First-principles data

r²SCAN gives Zr4RhSi4 in C2/m, monoclinic a total magnetic moment per atom of 0.0 μ_B/atom.
r²SCAN gives Mn3Cu3SbAs2 in P-62m, hexagonal (remark: the magnetic order is undecided) a total magnetic moment per atom of 0.5 μ_B/atom.
r²SCAN gives AgTi(PO4)2 in C2/m, monoclinic a total magnetic moment per atom of 0.0 μ_B/atom.
r2SCAN0 predicts that NaBeCl3 in P-1, triclinic has a total magnetic moment per atom of 0.0 μ_B/atom.
r²SCAN gives K2V(CN2)2N in Cmm2 a total magnetic moment per atom of 0.0 μ_B/atom.
r²SCAN gives BaNbS2 in P2/c, monoclinic a total magnetic moment per atom of 0.0 μ_B/atom.
GGA-PBE gives Ag2BaGeSe4 in I222, orthorhombic a total magnetic moment per atom of 0.0 μ_B/atom.
r²SCAN predicts that CaCu3Co4O12 in Im-3 has a total magnetic moment per atom of 0.1 μ_B/atom.
r2SCAN+U predicts that KMnCl3 in R-3c has a total magnetic moment per atom of 0.0 μ_B/atom.
r²SCAN predicts that RbCuCoS2 in I-4m2, tetragonal has a total magnetic moment per atom of 0.0 μ_B/atom.
HSEsol gives BaPb2F6 in P-62m, hexagonal a total magnetic moment per atom of 0.0 μ_B/atom.
HSEsol gives vacancy-ordered double perovskite Tl2ZrCl6 in Fm-3m a total magnetic moment per atom of 0.0 μ_B/atom.
HSE06+D3 gives LaBiOSe2 in P4/nmm a total magnetic moment per atom of 0.0 μ_B/atom.
r2SCAN+U+rVV10 gives LiMoO2 in Fd-3m, cubic a total magnetic moment per atom of 0.8 μ_B/atom.
r2SCAN+U predicts that AgMn2FeO6 in C2/m, monoclinic has a total magnetic moment per atom of 0.0 μ_B/atom.
GGA-PBE gives LaLuSeS2 in Pnma a total magnetic moment per atom of 0.0 μ_B/atom.
r²SCAN predicts that Mn2FeAl in P4mm, tetragonal has a total magnetic moment per atom of 0.0 μ_B/atom.
HSE predicts that BiSb(BO3)2 in P21 has a total magnetic moment per atom of 0.0 μ_B/atom.
r2SCAN+U predicts that Li4FeO5 in P-1, triclinic has a total magnetic moment per atom of 0.0 μ_B/atom.
r²SCAN predicts that NiCoMn2Se4 in P1, triclinic (remark: the magnetic order is undecided) has a total magnetic moment per atom of 0.6 μ_B/atom.
r²SCAN gives Np12Ir7 in R-3, rhombohedral a total magnetic moment per atom of 2.6 μ_B/atom.
r2SCANh gives Cr2VMoO8 in Cm, monoclinic a total magnetic moment per atom of 0.6 μ_B/atom.
r2SCAN+rVV10 gives SrN2 in I4/mmm, tetragonal a total magnetic moment per atom of 0.0 μ_B/atom.
GGA-PBE predicts that LiMgSi3N5 in P21, monoclinic has a total magnetic moment per atom of 0.0 μ_B/atom.